First-principles data

optB86b-vdW gives mercury incorporated on the arsenic sublattice (site 1 of 2) in monoclinic As2Se3 (on 1 of 16 sublattice sites) a calculated largest energy gap near the Fermi level of 0.976 eV and a calculated HOMO-LUMO energy gap ΔE_HL of 0.000 eV. As measured, undoped As2Se3 (P21/c) has a band gap of 1.85 eV.
DFT-PBEsol gives manganese incorporated on the lithium sublattice in tavorite-type LiNiSO4F (on 1 of 4 sublattice sites) (remark: doubtful: the moment doesn't fit the electron count, so bands are partly filled on this k-mesh) a total magnetization of the cell of 4.987 Bohr magnetons and a largest atomic spin magnetic moment of 4.182 Bohr magnetons.
MS0 gives As substituting for N in MgZr3N (space group Pmmm) (1 in 6) a DOS within ~0.4 eV of E_F of 0.667 states/eV per atom.
DFT-r2SCAN predicts that a neutral Pd vacancy in BaSrPd2Zn2 (space group P-3m1) (24-atom cell) has a DOS within ~0.4 eV of E_F of 0.436 states/eV per atom.
DFT-PBEsol gives Ba5Mg4Au4 intermetallic (space group #2) a DOS within ~0.4 eV of E_F of 0.756 states/eV per atom.
DFT-HSE06 gives a (11-20) slab of RbGdO2 (rubidium gadolinium oxide) (space group #166) (3.5 Å slab) a net magnetization of 1.8 μB/atom.
SevenNet-0 (machine-learned potential) gives a neutral He interstitial in AuInSn (space group F-43m) (24-atom cell, from the pure elements) a formation energy E_f of 0.4 eV.
DD-PBE0 predicts that titanium incorporated on the lutetium sublattice in La2YLuO6 (lanthanum yttrium lutetium oxide) (space group #14) (on 1 of 4 sublattice sites) has a calculated HOMO-LUMO energy gap ΔE_HL of 3.255 eV, a total magnetization of the cell of 1 Bohr magnetons and a largest atomic spin magnetic moment of 0.746 Bohr magnetons.